DFT (PBE) run on Pb2MgSeTe2 [P-3m1], on the lattice of Pb2CdSeTe2 finished: Hill shear modulus = 21.67 GPa, VRH Young's modulus = 55.07 GPa, elastic stiffness c11 = 65.97 GPa, elastic stiffness c12 = 25.37 GPa, elastic stiffness c13 = 28.70 GPa
PET-OMat-S (machine-learned potential) run on WMoO₆ [No. 123] finished: Hill shear modulus = 127.3 GPa, VRH Young's modulus = 316.8 GPa, elastic stiffness c11 = 561.9 GPa, elastic stiffness c12 = 29.43 GPa, elastic stiffness c13 = 28.07 GPa, elastic stiffness c33 = 561.5 GPa
r2SCAN+rVV10 run on In₃GaP₄ [No. 215], keeping the In₃GaAs₄ lattice finished: Hill shear modulus = 36.19 GPa, VRH Young's modulus = 85.89 GPa, elastic stiffness c11 = 81.24 GPa, elastic stiffness c12 = 27.93 GPa, elastic stiffness c44 = 44.41 GPa
DFT (PBEsol) run on Cu₂GaScO₄ [No. 164] finished: Hill shear modulus = 50.14 GPa, VRH Young's modulus = 135.7 GPa, elastic stiffness c11 = 215.6 GPa, elastic stiffness c12 = 80.63 GPa, elastic stiffness c13 = 108.9 GPa